Formula, Symmetry, System, Theory, Result
TiNi4As2, P42/mnm, "+3% uniaxial strain along [110], other dimensions held", PBEsol, average nearest-neighbor distance 2.382 Å; d_min(Ni–first shell) 2.304 Å; maximum first-shell Ni–neighbour separation r_max 2.588 Å
Pb₂TeSeO₆, #6, "-3% [010] uniaxial strain, lateral dimensions fixed", PBEsol, average nearest-neighbor distance 1.942 Å; d_min(O–first shell) 1.705 Å; maximum first-shell O–neighbour separation r_max 1.903 Å
YScAl₄N₆, #8, "(001) plane strained biaxially by +1.5%, remaining dimensions unchanged", r2SCAN, average nearest-neighbor distance 2.052 Å; d_min(Sc–first shell) 2.158 Å; maximum first-shell Sc–neighbour separation r_max 2.240 Å
GaAl₂P₃, #156, "(0001) plane strained biaxially by -2.4%, remaining dimensions unchanged", LDA, average nearest-neighbor distance 2.306 Å; d_min(Al–first shell) 2.306 Å; maximum first-shell Al–neighbour separation r_max 2.330 Å
Cs2Te3, Cmc21, +2.25% shear strain between [100] and [010], r2SCAN, average nearest-neighbor distance 3.222 Å; d_min(Cs–first shell) 3.841 Å; maximum first-shell Cs–neighbour separation r_max 4.156 Å
Pd₂Ge, #62, constrained to the Ni₂Ge lattice, PBE, average nearest-neighbor distance 2.382 Å; average Pd-site bond length (13 nearest neighbors) 2.629 Å
CuRuRhNiAl₄, #25, +0.75% [100]/[010] shear strain, r2SCAN, average nearest-neighbor distance 2.528 Å; d_min(Cu–first shell) 2.545 Å; maximum first-shell Cu–neighbour separation r_max 2.990 Å
cubic Sc2O3, Ia-3, +3.38% shear strain between [001] and [110], PBE, average nearest-neighbor distance 2.094 Å; d_min(Sc–first shell) 2.068 Å; maximum first-shell Sc–neighbour separation r_max 2.204 Å